Simulation summary

When an O vacancy near the interface of amorphous Al2O3 on amorphous SiO2 (0.5 Å into the amorphous Al2O3 from interface 2, at a site bonded to 3 Al) is calculated with TASK (remark: one site in one model; a metastable level in HSE06; includes a wider rearrangement of the stack; not converged with the cell's size; the same calculation in HSE06 missed its lab check), the Et − Ev (+1/0), a-Al₂O₃ is 2.41 eV.